Simulation summary

[r2SCAN molecular dynamics] InGaZnO4, recoiling O atom, layered, Ga/Zn-ordered structure, axes b < a < c, bonded to 1 Ga and 3 In, 182-atom cell at 0 K, kicked along [1 -0.25 -0.31], 65° from pointing at a bonded neighbour, on a line that passes 0.7 Å from the O atom 4.5 Å ahead, one trajectory after a recoil of 13.1 eV (remark: may be off, as a trajectory didn't conserve energy well): In–In distance of closest approach in the simulation cell = 3.13 Å, closest approach between any indium atom and any oxygen atom in the cell = 1.79 Å, closest approach between any indium atom and any zinc atom in the cell = 3.22 Å, O–O distance of closest approach in the simulation cell = 1.27 Å, closest approach between any oxygen atom and any zinc atom in the cell = 1.69 Å, Zn–Zn distance of closest approach in the simulation cell = 2.93 Å